crystal; symmetry; theory; remark; ΔE_mix vs. P-6 Sc₃Pd₂Ga₄ and P-6 Sc₃Pd₂Al₄ [meV atom⁻¹]
Al₂Ga₂Pd₂Sc₃; Pm; MS-PBEl; doubtful: it includes the strain energy of another functional's geometry; -31.17